DFT results

Ga2PN in C2/m; MS2 (remark: doubtful: it includes the strain energy of another functional's geometry); energy of mixing from GaP and GaN in the R-3m structure -23.38 meV/atom